GaRu3 (C2/m, No. 12) was studied in LDA, where its shear modulus of elasticity equals 139 GPa and its E equals 361 GPa.
Within r²SCAN+rVV10, Al8Zn16La5Sr2Na (P4/mmm, No. 123) is found to have a bulk modulus of 48 GPa.
Within r²SCAN+rVV10, InLa2O2 (I4/mmm, No. 139) is found to have a shear modulus of elasticity of 33 GPa and an E of 83 GPa.
Within r²SCAN+rVV10, AlBiI4Br2 (P-1, No. 2) is found to have a magnetization M of 0.0 μ_B/atom.
Within HSE06, In2SbSe2 (R-3m) is found to have a calculated min. direct gap of 0.57 eV and a calculated band gap in the presence of spin-orbit coupling of 0.45 eV.
Zr4Ba4O11 (P4/mmm, No. 123) was studied in r2SCAN, where its volume equals 16 Å³ per atom.
a Pa2PbO6(031) slab (Immm, No. 71) was studied in r2SCAN, where its E_surf equals 0.6 J m⁻².
a Ga2SiO5(110) slab (Pnnm, No. 58) was studied in r2SCAN, where its r²SCAN adsorption energy E_ads of molecularly adsorbed CH4 equals -0.08 eV.